Calculated properties

We ran hybrid DFT (HSE06) on lithium incorporated on the silicon sublattice in β-SiC and found that its ZPL energy for hole capture by the -1 charge state is 1.26 eV, its relaxation energy for hole capture in charge state -1 is 0.36 eV, its average vibrational quantum for hole capture by a center of charge -1 is 74 meV, its lower bound on the electron–phonon coupling strength (Huang–Rhys S) for hole capture at defect charge -1 is 4.8, its classical barrier height Eb for nonradiative h⁺ capture at q = -1 is 0.58 eV and its PL peak position for radiative hole capture by the -1 charge state is 0.91 eV. We ran r2SCAN+rVV10 with HSE06 band edges on praseodymium incorporated on the sodium sublattice in antifluorite Na₂Se in Fm3̄m, cubic (remark: further charges may be stable) and found that its ZPL energy for hole capture by the +1 charge state is 2.10 eV, its relaxation energy for hole capture in charge state +1 is 0.43 eV, its average vibrational quantum for hole capture by a center of charge +1 is 22 meV, its lower bound on the electron–phonon coupling strength (Huang–Rhys S) for hole capture at defect charge +1 is 19.6, its classical barrier height Eb for nonradiative h⁺ capture at q = +1 is 1.63 eV and its PL peak position for radiative hole capture by the +1 charge state is 1.67 eV.